Computed values

According to optB88-vdW, CuGaTe2 (space group R3m) has a DOS near EF (about ±0.2 eV) of 0.564 states/eV per atom and a Fermi-surface average of vF of 6.031 10⁵ m/s. At the r2SCAN meta-GGA level, AgCu2Al (space group F-43m) shows a DOS near EF (about ±0.2 eV) of 0.261 states/eV per atom and a Fermi-surface average of vF of 12.72 10⁵ m/s. According to r2SCAN+rVV10, Co3Ge2PtSi2 (space group Amm2) has a DOS near EF (about ±0.2 eV) of 0.323 states/eV per atom, a spin polarization near the Fermi level of -51.07 % and a largest atomic spin magnetic moment of 0.943 μB. According to r2SCAN+D3(BJ)-ATM, β-NNb2 (space group P-31m) (biaxial ε∥ = +2.4%, (0001) plane) has a DOS near EF (about ±0.2 eV) of 0.381 states/eV per atom. According to vdW-DF-cx, Pb2GaVO6 (space group P4/mmm) (at 12 GPa) (remark: doubtful: the k-mesh, or the interpolation on it, may be too coarse) has a DOS near EF (about ±0.2 eV) of 0.071 states/eV per atom. According to DFT-LDA, MgRuO3 (space group R-3) (on the lattice of MgFeO3) has a DOS near EF (about ±0.2 eV) of 0.715 states/eV per atom and a largest atomic spin magnetic moment of 0.000 μB. According to DFT (PBE), InNiSi (space group I4mm) has a DOS near EF (about ±0.2 eV) of 0.538 states/eV per atom and a Fermi-surface average of vF of 7.777 10⁵ m/s. At the rSCAN level, AgBiIP (space group Pm) (at 1.5 GPa) shows a DOS near EF (about ±0.2 eV) of 0.244 states/eV per atom. At the DFT (PBEsol) level, Fe3NiPt2 (space group P4/mmm) (remark: not the ground state) shows a DOS near EF (about ±0.2 eV) of 1.017 states/eV per atom, a spin polarization near the Fermi level of -68.39 % and a largest atomic spin magnetic moment of 2.955 μB. At the DFT-LDA level, NSbSiSn (space group P3m1) (at 4 GPa) shows a DOS near EF (about ±0.2 eV) of 0.177 states/eV per atom and a Fermi-surface average of vF of 5.332 10⁵ m/s. According to DFT (PBEsol), Al4Ir2NiRh (space group P4mm) (biaxial ε∥ = +2.25%, (001) plane) has a DOS near EF (about ±0.2 eV) of 0.331 states/eV per atom. At the DFT (PBEsol) level, AuCuO2 (space group R-3m) shows a DOS near EF (about ±0.2 eV) of 0.467 states/eV per atom and a Fermi-surface average of vF of 3.423 10⁵ m/s. According to DFT (PBEsol), ordered Ga0.5In0.5 (space group R-3m) has a DOS near EF (about ±0.2 eV) of 0.361 states/eV per atom and a Fermi-surface average of vF of 14.13 10⁵ m/s. According to BLYP, FePtNi (space group Imm2) has a DOS near EF (about ±0.2 eV) of 0.810 states/eV per atom, a Fermi-surface average of vF of 3.396 10⁵ m/s, a spin polarization near the Fermi level of -57.16 % and a largest atomic spin magnetic moment of 2.963 μB. According to revPBE, AsB (space group P63/mmc) has a DOS near EF (about ±0.2 eV) of 0.304 states/eV per atom and a Fermi-surface average of vF of 11.57 10⁵ m/s. At the DFT (PBEsol) level, B2 HfCo (space group Pm-3m) (on the lattice of HfRu) shows a DOS near EF (about ±0.2 eV) of 0.821 states/eV per atom, a Fermi-surface average of vF of 3.591 10⁵ m/s, a spin polarization near the Fermi level of 3.77 %, a largest atomic spin magnetic moment of 0.995 μB, an intraband plasma frequency ωp (isotropic average) of 4.741 eV and a ⟨ρλ⟩ (orientational average) of 10.66 10⁻¹⁶ Ω m². At the PBE+D3 level, Cl4CuZn (space group P-4m2) (-2.25% (001) biaxial strain, out-of-plane dimension fixed) shows a DOS near EF (about ±0.2 eV) of 0.404 states/eV per atom, a spin polarization near the Fermi level of -90.12 % and a largest atomic spin magnetic moment of 0.481 μB. At the DFT (PBE) level, CaCu2Se4Sr (space group P4/mmm) (-2.25% (100) biaxial strain, out-of-plane dimension fixed) shows a DOS near EF (about ±0.2 eV) of 0.314 states/eV per atom, a strain-induced change in total energy of 7.710 meV/atom and a mean in-plane normal stress in the tension-positive convention of -2.332 GPa. At the r2SCAN+D4 level, AsHTe3 (space group R-3) (at 1 GPa) shows a DOS near EF (about ±0.2 eV) of 0.431 states/eV per atom. At the r2SCAN meta-GGA level, ordered Sn0.5Ge0.5 (space group P3m1) shows a DOS near EF (about ±0.2 eV) of 0.085 states/eV per atom. According to DFT (PBEsol), CdMnO2 (space group R-3m) (-1.2% biaxial strain in the (0001) plane) (remark: doubtful) has a DOS near EF (about ±0.2 eV) of 0.179 states/eV per atom and a spin polarization near the Fermi level of 84.11 %. At the r2SCAN meta-GGA level, BiInPbTe4 (space group I-4m2) (remark: doubtful) shows a DOS near EF (about ±0.2 eV) of 0.225 states/eV per atom. At the DFT (PBE) level, AlAuO2 (space group P3m1) (remark: doubtful: it relaxed to a cell whose proportions differ from the given one's by over 8%) shows a DOS near EF (about ±0.2 eV) of 0.590 states/eV per atom and a Fermi-surface average of vF of 1.462 10⁵ m/s. At the DFT (PBEsol) level, Cd3PSb (space group Pmm2) (biaxial ε∥ = -1%, (001) plane) shows a DOS near EF (about ±0.2 eV) of 0.184 states/eV per atom, a strain-induced change in total energy of 1.434 meV/atom and a mean in-plane normal stress in the tension-positive convention of -0.757 GPa.